Computed values

[r2SCAN] orthorhombic Fe3Ni3Pt2 (Pmmm, no. 47), neutral Ni vacancy: change in net magnetic moment per vacancy = -0.52 μ_B
[r2SCAN+rVV10] rhombohedral tristrontium aluminate (R-3m, no. 166): modulus of rigidity (G) = 53 GPa, elastic modulus (E) = 136 GPa
[RPBE] tetragonal ZrZn2In (P4/mmm, no. 123), (111) face (remark: on (111), N next to Zr, H to Zn and Zr): RPBE activation energy for NH3 dissociation from the gas phase = 0.30 eV, dissociation barrier of adsorbed NH3 (RPBE) = 1.04 eV, NH3 dissociation TS energy (RPBE) = 0.299 eV
[HSE06] orthorhombic Ga5P3Te3 (Pmm2, no. 25): volume = 24.9 A^3/atom
[r2SCAN+U+rVV10] Mn2SiO4 (Pnma): incompressibility = 133 GPa [experiment: bulk modulus 128.8 GPa (olivine, single crystal, 298 K, adiabatic, Hill average of single-crystal constants, resonance)]
[HSE06] orthorhombic NaLa(CO3)2 (Pmc2_1, no. 26): net spin moment = 0.00 μ_B/atom
[r2SCAN+rVV10] triclinic CuCd16Sn15As24P8 (P1, no. 1): calculated band gap Eg = 0.00 eV
[r2SCAN] cubic Ti6PtBi (Pm-3, no. 200): volume = 17.1 A^3/atom